DFT results

RbKBr2F2 (space group Cmcm) / PBEsol / static ε_r 9.1
KNaLi2Be4Sb4 (space group C2/m) / r²SCAN (remark: doubtful: this method may have relaxed the cell to another structure than the given one) / static ε_r 15.0
rhombohedral BiAlO3 (space group R3c) / PBEsol / static ε_r 54.0 [observed: static permittivity 94.2 (rhombohedral, ceramic, 298 K)]
ZnHgMg₂Te₄ (space group Pmm2), +1.6% equibiaxial strain in (100), other strain components zero / r2SCAN+D3(BJ) / static ε_r 11.2
BiBa₂Li₂As (space group P6̄m2) / PBEsol (remark: doubtful) / static ε_r 29.2
Ga₆InP₇ (space group R3m), at 2 gigapascals / r²SCAN / static ε_r 11.4
BaB₂PbO₆ (space group R3̄), biaxial ε_∥ = +2%, (101̄0) plane / PBEsol / static ε_r 13.5
BaCa2SeO6 (space group R-3) / r²SCAN / static ε_r 13.3
Zn₃Mg₂Te₅ (space group I4̄m2), uniaxial [110] strain of +1.5%, laterally clamped / PBEsol / static ε_r 10.2
Li₃BrICl (space group Cc), biaxial ε_∥ = -0.75%, (100) plane / r²SCAN / static ε_r 4.8
Y₄SrBa₂O₉ (space group R3) / r²SCAN / static ε_r 16.7
gallium sesquitelluride (space group Cm) / r²SCAN (remark: doubtful) / static ε_r 12.1
silicon(IV) oxide (space group C2), under uniaxial strain of -0.75% in the [100] direction / r²SCAN / static ε_r 3.3 [observed: unstrained SiO2 (amorphous): static permittivity 3.78 (298 K)]
ZnBeSe₂ (space group P4̄m2) / LDA / static ε_r 8.9
Al₇P₂As₂Sb₃ (space group I4̄m2) / PBEsol (remark: doubtful) / static ε_r 12.4
zircon-type lutetium vanadate, under uniaxial strain of -1.2% in the [001] direction / r²SCAN / static ε_r 11.1
zinc metatitanate (space group Cmc2₁) / r²SCAN / static ε_r 119.1 [observed: ZnTiO3 (R-3): static permittivity 19 (microwave dielectric resonator)]
ramsdellite titanium(IV) oxide (space group Pnma), +2.4% equibiaxial strain in (100), other strain components zero / PBEsol / static ε_r 209.9 [observed: unstrained TiO2 (rutile, P42/mnm): static permittivity 100 (static)]
AgYSrS₃ (space group Cmcm) / r²SCAN / static ε_r 17.6
AgBa₂NaBr₆ (space group R3), at 1 gigapascals / r²SCAN / static ε_r 7.4
scandium orthotantalate (space group C2/c), at the lattice parameters of YTaO₄ / PBEsol / static ε_r 57.4
WCs₃O₃F₃ (space group R3) / PBEsol / static ε_r 9.4
Li₃PTeSe₃ (space group Cm) / PBEsol / static ε_r 10.0
NbAlMg₂O₆ (space group R3) / PBEsol / static ε_r 18.9
germanium disulphide (space group Pna2₁) / r²SCAN / static ε_r 8.3
BaSi₆N₈O (space group Imm2), biaxial ε_∥ = -3.6%, (001) plane / PBEsol / static ε_r 12.4
La₄S₂TeSeH₄ (space group C2/m) / r²SCAN / static ε_r 15.2
Al₃InP₂SbAs (space group Cm) / PBEsol (remark: doubtful) / static ε_r 13.0
ZnAg₂SiS₂Se₂ (space group C2) / PBEsol (remark: doubtful) / static ε_r 10.6
Li₂RbBN₂ (space group I4/mmm), at the lattice parameters of KLi₂BN₂ / PBEsol / static ε_r 9.8
NaHI₂ (space group I4/mcm) / PBEsol / static ε_r 17.3
AlVO4 (space group F-43m) / PBEsol+U / static ε_r 4.5